DFT (r2SCAN) predicts that $\mathrm{Zn_{Cd}}^{0}$ (site 1 of 3) in ZnCd$_{6}$S$_{7}$ (space group I$\bar{4}$m2) (28-atom supercell, referenced to the pure elements) has an E$_{form}$ of -0.25 eV. DFT (r2SCAN) gives $\mathrm{Sn_{i}}^{0}$ in Sn$_{2}$In$_{2}$CuAgS$_{8}$ (space group Imm2) (28-atom supercell, referenced to the pure elements) (remark: doubtful: it includes the strain energy of another functional's geometry) an E$_{form}$ of 1.64 eV. DFT-PBEsol gives $\mathrm{As_{P}}^{0}$ in Ga$_{2}$In$_{2}$PAs$_{3}$ (space group Fmm2) (32-atom supercell, referenced to the pure elements) an E$_{form}$ of 0.10 eV. DFT (r2SCAN) gives $\mathrm{V_{Au}}^{0}$ (site 2 of 2) in Au$_{2}$Ti$_{3}$Zr$_{3}$ (space group Pmm2) (32-atom supercell, referenced to the pure elements) an E$_{form}$ of 4.27 eV.